Q: What does r²SCAN give for an O atom (neighbours Zn at 1.87 Å (which has 4 O), Zn at 1.89 Å (4 O), Zn at 2.01 Å (3 O), Zn at 2.16 Å (4 O); 2.58 Å from the defect) at an O vacancy holding one H (charge -1; as H on metal; the missing O was bonded to 2 Ga and 1 Zn; nearest metals Ga at 1.6 Å, Ga at 1.7 Å, Zn at 2.1 Å, Zn at 2.6 Å and Zn at 3.5 Å) in non-crystalline Ga-Zn oxide of metal composition Ga:Zn = 1:2 (remark: not checked against measurements; a learned potential made the glass; metals trap two of the electrons, and in HSE06 such forms are almost never as stable as charge +1; without the cell's charged background, about 0.2 eV higher per unit of positive charge; with the core hole its sign may differ)?
A: The initial-state chemical shift of the O 1s binding energy from its mean in the defect-free film is -0.38 eV and the O 1s binding energy shift without final-state effects, relative to the same atom in the absence of the defect is -0.47 eV.

Task: estimate the PBEsol on rescaled r2SCAN geometries result for a free-standing 2.92 nm thick (110) film of W (Im-3m) (13 atomic layers) (remark: this method missed its lab check on elements' work functions).
Answer: workfunction ϕ 4.90 eV

Task: estimate the transition-state theory on optB88-vdW//r2SCAN+rVV10 result for the reaction MoO2Cl2 → MoO2Cl* + Cl* on clean Ru(0001) (1.01 nm² slab cell, gas phase at 10 Pa) (remark: r2SCAN+rVV10 missed its lab check on sticking probabilities; an upper limit; no saddle was found).
Answer: log10 of the reactive sticking coefficient at 250 °C 0.0

Task: estimate the RPBE result for S on Si's site in TiSi2 (Fddd) (with a the shortest axis and c the longest) (remark: not checked against measurements).
Answer: relative formation energy of S (most stable site = 0) under extreme Ti-rich conditions, at which a native defect forms at no energy cost 0.00 eV, relative formation energy of S (most stable site = 0) under extreme Si-rich conditions, at which a native defect forms at no energy cost 0.00 eV and formation energy relative to the most stable S site, at the midpoint of the chemical potential range 0.00 eV